First-principles data

Q: What does DFT (PBE) give for SrCo3O4 (Pm-3m)?
A: The E_f is -0.75 eV/atom.

Task: estimate the DFT-LDA result for MgCdZn₂O₄ (No. 6) (remark: doubtful: it includes the strain energy of another functional's geometry).
Answer: E_f -1.82 eV/atom

Task: estimate the WC result for Ba₂LaSbO₆ (No. 12).
Answer: E_f -2.72 eV/atom

Q: What does vdW-DF-C09 give for Hg₄GaVO₈ (No. 22) (remark: doubtful: it includes the strain energy of another functional's geometry)?
A: The E_f is -1.33 eV/atom.

Q: What does DFT (PBE) give for TaW3Si8 (Immm)?
A: The E_f is -0.35 eV/atom.

Task: estimate the DFT-LDA result for rock-salt InN.
Answer: E_f -0.01 eV/atom
Experimentally, InN (P63mc) has a formation enthalpy of -4.8 kcal/mol, or -0.104 eV/atom (298 K).

Task: estimate the revPBE+D3(BJ) result for GeInSbSe₄ (No. 160) (remark: doubtful: it includes the strain energy of another functional's geometry).
Answer: E_f -0.19 eV/atom

Task: estimate the LAK result for TiCrCN (No. 123) (remark: not the ground state).
Answer: E_f -0.85 eV/atom

Q: What does DFT (PBE) give for Ta₂Cu (No. 123)?
A: The E_f is 0.67 eV/atom.

Q: What does rev-vdW-DF2 give for Sn₃Ge₃N₈ (No. 146) (remark: doubtful: it includes the strain energy of another functional's geometry)?
A: The E_f is 0.19 eV/atom.

Task: estimate the r2SCAN meta-GGA result for PbZn₂SeTe₂ (No. 8).
Answer: E_f -0.49 eV/atom

Task: estimate the DFT (PBEsol) result for InGaAs₂ (No. 156).
Answer: E_f -0.21 eV/atom

Task: estimate the DFT-LDA result for BiSbSeTe₂ (No. 12) (C2/m ordered phase, 67% dissimilar pairs).
Answer: E_f -0.25 eV/atom

Task: estimate the SevenNet-0 (machine-learned potential) result for WMo (No. 65).
Answer: E_f -0.04 eV/atom

Task: estimate the r2SCAN+D4+SOC result for Cs2RbF3 (I4/mmm) (remark: doubtful: it includes the strain energy of another functional's geometry).
Answer: E_f -2.87 eV/atom

Q: What does SevenNet-0 (machine-learned potential) give for Mg₂SnGeO₆ (No. 146)?
A: The E_f is -2.13 eV/atom.

Task: estimate the r2SCAN meta-GGA result for CoCuAl5 (Cm).
Answer: E_f -0.19 eV/atom

Q: What does PET-OMAD-S (machine-learned potential) give for AlInN₂ (No. 156)?
A: The E_f is -0.65 eV/atom.

Q: What does PET-OMat-S (machine-learned potential) give for PtIr3GeSi3 (Pm)?
A: The E_f is -0.63 eV/atom.

Q: What does PET-OMAD-S (machine-learned potential) give for Hf₃WTi₂N₆ (No. 12)?
A: The E_f is -1.61 eV/atom.

Q: What does PET-OMAD-S (machine-learned potential) give for Sc₂InN₃ (No. 71)?
A: The E_f is -1.30 eV/atom.

Task: estimate the PET-OMat-S (machine-learned potential) result for MoPb₂ (No. 180).
Answer: E_f 0.74 eV/atom

Q: What does r2SCAN meta-GGA give for TaWC (No. 156) (remark: doubtful: it includes the strain energy of another functional's geometry)?
A: The E_f is -0.38 eV/atom.

Q: What does DFT (PBE) give for Si₃C₂Ge (No. 36) (remark: doubtful: it includes the strain energy of another functional's geometry)?
A: The E_f is 0.11 eV/atom.

Q: What does PBE+D3(BJ) give for wurtzite ZnO?
A: The E_f is -1.47 eV/atom.
When ZnO (P63mc) is measured, the formation enthalpy is -348.28 kJ/mol (zincite, 298 K).

Task: estimate the r2SCAN meta-GGA result for ZnSiO₃ (No. 44) (initial space group Imm2).
Answer: E_f -2.29 eV/atom
In the lab, ZnSiO3 (phase not stated) shows a formation enthalpy of -1263 kJ/mol (298 K).

Q: What does SCAN give for Li₂MgPb (No. 225)?
A: The E_f is -0.42 eV/atom.

Q: What does DFT-LDA give for MoSeTe (No. 156) (P3m1 ordered phase, 7% dissimilar pairs)?
A: The E_f is -0.41 eV/atom.

Task: estimate the PET-OMat-S (machine-learned potential) result for PbSiBi₂ (No. 160).
Answer: E_f 0.38 eV/atom

Task: estimate the DFT (PBE) result for YInGaN₃ (No. 107).
Answer: E_f -0.39 eV/atom

Task: estimate the DFT-LDA result for Mn4Zn3Pd (Im-3m).
Answer: E_f 0.22 eV/atom

Q: What does DFT (PBEsol) give for Pt4GeSi3 (Pm)?
A: The E_f is -0.66 eV/atom.